Computed values

DFT (r2SCAN) run on rhombohedral TlH3F4 (space group R-3c) finished: Tl-site V_zz = 2.58 ×10²¹ V/m², Tl-site field-gradient asymmetry parameter = 0.00, H-site V_zz = 2.54 ×10²¹ V/m², H-site field-gradient asymmetry parameter = 0.01, H quadrupolar coupling magnitude = 0.175 MHz, highest zero-field quadrupole resonance frequency of the H nuclei = 0.132 MHz
DFT (r2SCAN) run on tetragonal Ba2LaZn2TaO8 (space group P4/mmm) finished: Ta-site V_zz = -28.6 ×10²¹ V/m², Ta-site field-gradient asymmetry parameter = 0.00, Ta quadrupolar coupling magnitude = 2192 MHz, highest zero-field quadrupole resonance frequency of the Ta nuclei = 470 MHz
r2SCAN+U+rVV10 run on triclinic BiFe2Si2O9 (space group P1) finished: Bi-site V_zz = -42.6 ×10²¹ V/m², Bi-site field-gradient asymmetry parameter = 0.20, Bi quadrupolar coupling magnitude = 435 MHz, highest zero-field quadrupole resonance frequency of the Bi nuclei = 72.2 MHz
r2SCAN+U run on triclinic Y4NiMn3O12 (space group P-1) finished: Ni-site V_zz = -3.25 ×10²¹ V/m², Ni-site field-gradient asymmetry parameter = 0.85, Ni quadrupolar coupling magnitude = 12.7 MHz, highest zero-field quadrupole resonance frequency of the Ni nuclei = 7.09 MHz